With r2SCAN, on the structure from HSE06, of the electrons alone, at long wavelengths, we obtain for YScS3 (space group Pnma) a refractive index n (r2SCAN) of 2.687 and an optical birefringence from the r2SCAN functional of 0.081.

With r2SCAN, on the structure from HSE06, of the electrons alone, at long wavelengths, we obtain for YCu3Se3 (space group R-3) a refractive index n (r2SCAN) of 3.109 and an optical birefringence from the r2SCAN functional of 0.179.

Calculations on CaMg2N2 (space group P-3m1) with r2SCAN, on the structure from HSE06, of the electrons alone, at long wavelengths yield a refractive index n (r2SCAN) of 2.270 and an optical birefringence from the r2SCAN functional of 0.093.

Calculations on Na2TiN2 (space group P4/nmm) with r2SCAN, on the structure from HSE06, of the electrons alone, at long wavelengths yield a refractive index n (r2SCAN) of 2.465 and an optical birefringence from the r2SCAN functional of 0.197.

With r2SCAN, on the structure from r2SCAN+rVV10, of the electrons alone, we obtain for Rb2K2PdH4 (space group I4/mmm) a refractive index n (r2SCAN) of 1.961 and an optical birefringence from the r2SCAN functional of 0.332.

With r2SCAN, on the structure from r2SCAN+rVV10, of the electrons alone, we obtain for Pd2SeS3 (space group P1) a refractive index n (r2SCAN) of 3.467 and an optical birefringence from the r2SCAN functional of 1.321.

With r2SCAN, on the structure from HSEsol, of the electrons alone, at long wavelengths, we obtain for LuCuS2 (space group P3m1) a refractive index n (r2SCAN) of 2.775 and an optical birefringence from the r2SCAN functional of 0.046.

With r2SCAN, on the structure from r2SCAN+rVV10, of the electrons alone, at long wavelengths, we obtain for Tl3VS4 (space group I-43m) a refractive index n (r2SCAN) of 2.731 and an optical birefringence from the r2SCAN functional of 0.000.

Calculations on Sb2S3 (space group Pnn2) with r2SCAN, on the structure from r2SCAN+rVV10, of the electrons alone yield a refractive index n (r2SCAN) of 2.876 and an optical birefringence from the r2SCAN functional of 0.551. When Sb2S3 (amorphous) is measured, the refractive index is 3.148 (at 633 nm, ellipsometry). When Sb2S3 (stibnite, Pnma) is measured, the size of the birefringence is 0.61 (single crystal, at 610 nm, difference of two measured principal indices).

Calculations on CuB5S4 (space group I-4) with r2SCAN, on the structure from r2SCAN, of the electrons alone, at long wavelengths yield a refractive index n (r2SCAN) of 2.963 and an optical birefringence from the r2SCAN functional of 0.036.

With r2SCAN, on the structure from HSEsol, of the electrons alone, at long wavelengths, we obtain for Tl2GeS3 (space group P-1) a refractive index n (r2SCAN) of 2.588 and an optical birefringence from the r2SCAN functional of 0.243.

Calculations on CaZn2N2 (space group P-3m1) with r2SCAN, on the structure from HSE06, of the electrons alone, at long wavelengths yield a refractive index n (r2SCAN) of 2.647 and an optical birefringence from the r2SCAN functional of 0.033.

Calculations on NaPS3 (space group R-3) with r2SCAN, on the structure from HSE06, of the electrons alone, at long wavelengths yield a refractive index n (r2SCAN) of 2.628 and an optical birefringence from the r2SCAN functional of 0.833.

Calculations on LuHfHO3 (space group P21) with r2SCAN, on the structure from r2SCAN, of the electrons alone yield a refractive index n (r2SCAN) of 2.089 and an optical birefringence from the r2SCAN functional of 0.064.

With r2SCAN, on the structure from r2SCAN, of the electrons alone, we obtain for LiAl(CN2)2 (space group C2/c) a refractive index n (r2SCAN) of 1.860 and an optical birefringence from the r2SCAN functional of 0.541.

Calculations on NaBeP (space group Pnma) with r2SCAN, on the structure from LAK, of the electrons alone, at long wavelengths yield a refractive index n (r2SCAN) of 2.740 and an optical birefringence from the r2SCAN functional of 0.107.